When Ta3Fe2Cu in P4/mmm is calculated with DFT (PBEsol), the mass density is 13.97 g/cm3, the ⟨d$_{NN}$⟩ is 2.634 Å, the a-axis length is 3.059 Å, the c-axis lattice parameter is 9.121 Å and the average first-shell bond length around the Ta site is 2.784 Å.

We ran DFT (PBEsol) on orthorhombic Fe$_3$Pd in Immm and found that its mass density is 9.228 g/cm3, its ⟨d$_{NN}$⟩ is 2.465 Å, its a-axis length is 2.964 Å, its unit-cell edge length b is 4.100 Å, its c-axis lattice parameter is 8.114 Å and its ⟨d$_{NN}$⟩ (Fe site, 12-fold coordination) is 2.643 Å.